Simulation summary

* gas-phase dissociation IrMeCl → IrMe + Cl: ωB97M-V//ωB97X-D3(BJ) (remark: not checked against measurements; a ground state's spin is unsure) bond dissociation energy (BDE) at 0 K 3.36 eV